compound & case & functional & remark & net magnetization [μB/atom] \\
\hline
double perovskite In2MnNiO6 (010) surface & 5.3 Å slab & r2SCAN meta-GGA & doubtful: two programs disagree under PBEsol & 0.5 \\